Within DFT (LDA), an Al atom occupying a Hg lattice site (Al_Hg) in HgTe (P3₂21) (1 in 12) is found to have a substitution energy E_sub of -0.4 eV. Within vdW-DF3-opt2, a Pb atom occupying a Si lattice site (Pb_Si) in Zr₂Si (I4/mcm) (1 in 8) (remark: doubtful: it includes the strain energy of another functional's geometry) is found to have a substitution energy E_sub of 2.3 eV. S substituting for Se (site 1 of 2) in a sheet of ReSeTe (1 in 12) was studied in DFT-PBEsol, where its substitution energy E_sub equals -0.4 eV. Te substituting for P (next to 4 Ga) in InGa3P4 (Amm2) (1 in 16) was studied in optB86b-vdW (remark: doubtful: it includes the strain energy of another functional's geometry), where its substitution energy E_sub equals 1.0 eV. Within DFT-r2SCAN, a Pb atom occupying a Mg lattice site (Pb_Mg) in Mg₂Sc₃Cu (P4/mmm) (1 in 8) (remark: doubtful) is found to have a substitution energy E_sub of -1.3 eV. A Ni atom occupying a Cd lattice site (Ni_Cd) in CdSiP₂ chalcopyrite (1 in 10) was studied in PET-OMat-S (machine-learned potential), where its substitution energy E_sub equals 0.5 eV. Within DFT-PBEsol, an Al atom occupying a Mg lattice site (Al_Mg) in MgYIn (P31m) (1 in 9) is found to have a substitution energy E_sub of 0.2 eV. Within DFT-PBEsol, an As atom occupying an O lattice site (As_O) in B1 CdO (1 in 16) is found to have a substitution energy E_sub of 4.3 eV.